Calculated properties

compound; symmetry; functional; modulus of rigidity (Hill average) [GPa]; Young's modulus E in the Hill approximation [GPa]; elastic stiffness coefficient c11 [GPa]; elastic stiffness coefficient c12 [GPa]; elastic stiffness coefficient c13 [GPa]; elastic stiffness coefficient c33 [GPa]
tetragonal BaMg₂AgSi; No. 107; PET-OMAD-S (machine-learned potential); 24.01; 60.73; 76.74; 21.69; 30.55; 68.02